Simulation summary

clean (100) facet of Cu, inhibitor layer of (dimethylamino)trimethylsilane (bound by SiMe3(NMe2) → SiC5H14N* + ½ H2), 1.01 nm² supercell
functional: r²SCAN+rVV10
remark: this method missed its lab check on layers' densities and losses; the full layer is unfavourable at 200 °C and 100 Pa
saturation density of molecules, until sites are exhausted or further molecules bind over 0.5 eV more weakly than the first: 2.0 molecules per nm²

bare Mo(110), inhibitor layer of (dimethylamino)trimethylsilane (bound by SiMe3(NMe2) → SiC5H14N* + ½ H2), 1.54 nm² cell
functional: r²SCAN+rVV10
remark: this method missed its lab check on layers' densities and losses
saturation density of molecules, until sites are exhausted or further molecules bind over 1.1 eV more weakly than the first: 2.0 molecules per nm²

a-Al2O3 slab with 7.2 surface OH per nm², inhibitor layer of pyridine (bound by pyridine → pyridine*), 1.11 nm² supercell
functional: ωB97M-V//r²SCAN+rVV10
remark: r2SCAN+rVV10 missed its lab check on layers' densities and losses; one more molecule would fit; one patch of a glass that a learned potential made; the slab has a lower form
saturation density of molecules, until sites are exhausted or further molecules bind over 0.5 eV more weakly than the first: 0.9 molecules per nm²

a-SiO2 slab with 4.1 surface OH per nm², inhibitor layer of 1-hexyne (bound by BuCCH + H* → C6H11*), 1.45 nm² supercell
functional: HSE06-D3(BJ)//r²SCAN+rVV10
remark: r2SCAN+rVV10 missed its lab check on layers' densities and losses; one patch of a glass that a learned potential made; the slab has a lower form; this layer may not form
saturation density of molecules, until sites are exhausted or further molecules bind over 0.7 eV more weakly than the first: 3.4 molecules per nm²

clean (110) facet of W, inhibitor layer of trimethylamine (bound by NMe3 → C3H8N* + ½ H2), 1.48 nm² supercell
functional: rev-vdW-DF2//r²SCAN+rVV10
remark: r2SCAN+rVV10 missed its lab check on layers' densities and losses; its electronic state is in doubt
saturation density of molecules, until sites are exhausted or further molecules bind over 1.2 eV more weakly than the first: 3.4 molecules per nm²

amorphous Si3N4 with 4.3 F and 4.3 NH per nm², inhibitor layer of butanethiol (bound by BuSH → C4H9S* + H*, opening a bond of the surface), 1.16 nm² cell
functional: rev-vdW-DF2//r²SCAN+rVV10
remark: r2SCAN+rVV10 missed its lab check on layers' densities and losses; one patch of a glass that a learned potential made; sensitive to the site; the slab has a lower form; this layer may not form
saturation density of molecules, until sites are exhausted or further molecules bind over 1.1 eV more weakly than the first: 1.7 molecules per nm²

clean (0001) facet of Ru, inhibitor layer of butanal (bound by butanal → C4H7O* + ½ H2), 1.57 nm² supercell
functional: RPBE//r²SCAN+rVV10
remark: r2SCAN+rVV10 missed its lab check on layers' densities and losses
saturation density of molecules, until sites are exhausted or further molecules bind over 1.3 eV more weakly than the first: 4.4 molecules per nm²

TiN(111) covered by a complete O layer continuing the N sublattice, with H on one third of the O atoms, inhibitor layer of trimethoxy(propyl)silane (bound by Si(nPr)(OMe)3 + H* → SiC5H13O2* + CH4O), 1.62 nm² supercell
functional: RPBE//r²SCAN+rVV10
remark: r2SCAN+rVV10 missed its lab check on layers' densities and losses
saturation density of molecules, until sites are exhausted or further molecules bind over 0.5 eV more weakly than the first: 1.8 molecules per nm²

amorphous HfO2 with 6.7 F per nm², inhibitor layer of aniline (bound by aniline → aniline*), 1.19 nm² cell
functional: ωB97M-V//r²SCAN+rVV10
remark: r2SCAN+rVV10 missed its lab check on layers' densities and losses; one patch of a glass that a learned potential made; the slab has a lower form
saturation density of molecules, until sites are exhausted or further molecules bind over 0.5 eV more weakly than the first: 3.3 molecules per nm²